First-principles data

| crystal | space group | theory | computed band gap [eV] | lab value |
|---|---|---|---|---|
| monoclinic Cd1 Na1 S3 Sb1 | C2/c | HSE06 with spin-orbit coupling | 2.19 | - |
| monoclinic Na2 Se3 U1 | C2/m | HSE06 | 2.20 | - |
| trigonal Ca4 O9 Ta2 | P-3c1 | G0W0 with spin-orbit coupling | 6.99 | - |
| monoclinic Ga1 O4 Sc1 Zn1 | P2/m | DD-r²SCANH with spin-orbit coupling | 5.35 | - |
| monoclinic O6 Si2 Sn1 | C2/c | HSE06 | 5.24 | - |
| cubic Ba1 La1 Mg1 O6 Ru1 | F-43m | HSE06 | 2.26 | - |
| triclinic LiCdBO₃ (lithium cadmium borate) | P-1 | HSE06 | 4.21 | - |
| monoclinic Cu2 S1 Se3 Si1 Zn1 | Cm | r²SCANh | 1.71 | - |
| orthorhombic silicon disulfide | Ibam | HSE06+D3 | 3.75 | - |
| tetragonal Cd1 I4 Li2 | I-42m | an optimally tuned hybrid with spin-orbit coupling | 5.08 | - |
| antifluorite sodium telluride | - | HSE06 | 2.88 | - |
| monoclinic Gd₂W₃O₁₂ (gadolinium tungstate) | C2/c | HSE06 | 5.23 | - |
| monoclinic Mn1 Na2 O3 | C2/m | HSE06 | 3.90 | - |
| orthorhombic O5 Sc2 Ti1 | Cmc2₁ | HSE06 | 4.99 | - |
| monoclinic As3 Mg2 P1 Si2 | C2 | r²SCANh | 1.96 | - |
| orthorhombic PbSe (lead selenide) | Cmcm | HSE06 with spin-orbit coupling | 0.88 | PbSe (phase not stated): band gap = 0.27 eV (300 K, at L point) |